DFT results

HfMnSi [I4/mmm] / r2SCAN / distance between the nearest manganese and silicon atoms 2.46 angstrom / distance between the nearest hafnium and silicon atoms 2.71 angstrom
MnPSe4 [C2/m] / HSE06 / theoretical energy band gap 0.0 eV
MgCr2O(PO4)2 [Pnma] / r²SCAN+U / energy above the convex hull 40 meV/atom / ρ 3.60 g/cm^3
C11H12N2OS [P-1] / r²SCAN+rVV10 shifted to the HSE06 gap / photon energy at which the direct absorption coefficient reaches 1 μm⁻¹ 4.27 eV / theoretical absorption onset energy minus bandgap 0.06 eV / photon energy at which the direct absorption coefficient reaches 10 μm⁻¹ 4.27 eV / optical absorption coefficient for vertical transitions at a wavelength of 589 nm 0.00 per μm / ideal solar conversion efficiency of a 0.5 micron thick PV cell without phonon-assisted absorption 0.0 %
lutetium chloride [C2/m] / r²SCAN+rVV10 / in-plane electron mass 1.1 m_0 / density of states effective mass for electrons 1.6 m_0 / conduction band effective density of states Nc at 300 K 5e+19 cm^-3 / energy separation between the two lowest conduction bands 0.16 eV / mh* 1.8 m_0 / in-plane hole mass 4.5 m_0
1212-type TlSr2YCu2O7 / r2SCAN / elastic tensor component C11 249 GPa / elastic tensor component C12 107 GPa / elastic tensor component C13 65.4 GPa / elastic tensor component C33 216 GPa / elastic tensor component C44 51.5 GPa / elastic tensor component C66 83.6 GPa
VNi6Pd [P4/mmm] / r2SCAN / ρλ figure of merit along the worst transport axis 9.58 ×10⁻¹⁶ Ω m² / current spin polarization 10 %
Li2GdHoF8 [I-4] / r2SCAN (remark: 4f levels left out) / energy above the convex hull 2 meV/atom / ρ 5.62 g/cm^3 / net magnetic moment excluding Ho 4f moments 7 μB per formula unit
La4CuGa [P21/m] / r2SCAN / DOS at the Fermi level 0.89 per eV per atom
IrPtGe4 [I41/amd] / r2SCAN / Ge 4p orbital occupancy per atom 2.5 / occupied Ge 4p band centre relative to EF -4.34 eV
EuDyCuS3 [Pnma] / r2SCAN / mean net atomic charge of Eu from Bader analysis 1.52 e / mean net atomic charge of Dy from Bader analysis 1.91 e / mean net atomic charge of Cu from Bader analysis 0.39 e / mean net atomic charge of S from Bader analysis -1.27 e
Ba2CrThTe7 [Pnma] / r²SCAN+rVV10 / distance between the nearest chromium and tellurium atoms 2.77 angstrom / shortest Te–Te distance 3.10 angstrom / distance between the nearest thorium and tellurium atoms 3.17 angstrom / distance between the nearest barium and tellurium atoms 3.56 angstrom
C11H14Cl2F4N2OOs [P-1] / r²SCAN+rVV10 / mean N Bader volume 10.9 Å^3 / mean H Bader volume 4.6 Å^3 / mean Os Bader volume 12.4 Å^3 / mean C Bader volume 10.0 Å^3 / mean O Bader volume 20.6 Å^3 / mean Cl Bader volume 29.6 Å^3
C12H16N6O10 [P-1] / r²SCAN+rVV10 shifted to the HSE06 gap / photon energy at which the direct absorption coefficient reaches 1 μm⁻¹ 4.52 eV / theoretical absorption onset energy minus bandgap 0.47 eV / photon energy at which the direct absorption coefficient reaches 10 μm⁻¹ 5.09 eV / optical absorption coefficient for vertical transitions at a wavelength of 589 nm 0.00 per μm / ideal solar conversion efficiency of a 0.5 micron thick PV cell without phonon-assisted absorption 0.0 %
CsLi2CeCl6 [R-3] / HSE06 / size of the largest magnetic moment inside any cerium atomic sphere 0.98 Bohr magnetons
Sc5In4Al [P4/mmm] / r2SCAN / average volume per atom 22 Å^3/atom
Tb3Ni6Ga2 [Im-3m] / r2SCAN (remark: 4f levels left out) / theoretical energy band gap 0.0 eV
CaAsSe3 [P1] / r²SCAN+rVV10 / elastic tensor component C45 1.6 GPa / elastic tensor component C46 -3.0 GPa / elastic tensor component C56 -1.1 GPa
K3Br2Cl [P-3m1] / r²SCAN+rVV10 / hole eff. mass (ab plane) 2.6 m_0 / effective hole mass along the crystallographic c axis 28 m_0
tin sesquiselenide [Cc] / r²SCAN+rVV10 / hole eff. mass (13° from ab-plane normal) 0.40 m_0 / valence-band hole effective mass at an angle of 13° to a 0.72 m_0 / mh* along b 1.9 m_0
Rb2HgSeBr6 [I4/mmm] / r²SCAN+rVV10 / theoretical lowest direct energy gap with spin–orbit effects 1.24 eV
Ni2Pd [Fd-3m] / r2SCAN / mean net atomic charge of Ni from Bader analysis 0.08 e / mean net atomic charge of Pd from Bader analysis -0.16 e
Li2La3Pb4 [C2/m] / r2SCAN / mean Li Bader volume 3.8 Å^3 / mean La Bader volume 26.7 Å^3 / mean Pb Bader volume 42.3 Å^3
ScPtGaSi [Cmc21] / r2SCAN / lightness in the CIE L*a*b* color space 77 / CIELAB a* 1 / CIELAB b* 1 / CIE 1976 a,b chroma 1